H4MnO2Cl2 [C2/m] (-1.5% strain applied along the [001] axis) was studied in mBJ (remark: not the ground state), where its largest atomic spin magnetic moment equals 4.530 μB.
In4Cu3Ni5 [P3m1] (at 8 gigapascals) was studied in GGA-PBEsol, where its atomic volume equals 13.1 Å3/atom.
Ga4MnNi3La2 [P-4m2] was studied in GGA-PBEsol, where its elastic tensor component C13 equals 91.10 GPa, its elastic tensor component C33 equals 124.8 GPa, its elastic tensor component C44 equals 38.45 GPa, its largest atomic spin magnetic moment equals 2.690 μB, its polycrystalline Poisson's ratio ν (Hill average) equals 0.375 and its isotropic aggregate VP equals 4.244 km s⁻¹.
Within PET-OMat-S (machine-learned potential), IGZO (InGaZnO4) [R3m] (+1.5% isotropic strain within the (11-20) plane) is found to have an elastic strain energy of 3.854 meV/atom and an average in-plane stress (tensile positive) of 3.400 GPa.
Within HSE06 hybrid DFT, wurtzite zinc oxide (sheared by +2.25% between the [11-20] and [1-100] axes) is found to have a mean nearest-neighbour distance of 1.982 Å, a shortest center-to-vertex distance in the O coordination polyhedron of 1.982 Å and a d_max from O to its first coordination shell of 1.992 Å.
NbTi3B4 [R-3m] was studied in r2SCAN meta-GGA, where its ΔHf equals -0.47 eV/atom.
GaCdAgTe3 [Cm] (Cm-type order, 57% pairs of dissimilar atoms) was studied in r2SCAN meta-GGA (remark: doubtful: the gap is so narrow that the bands may be inverted), where its hole conductivity effective mass (directional harmonic mean) equals 0.136 m_e.
CuSnO2 [Imma] was studied in DFT-LDA (remark: not the ground state), where its magnetic moment per atom equals 0.00 μB/atom.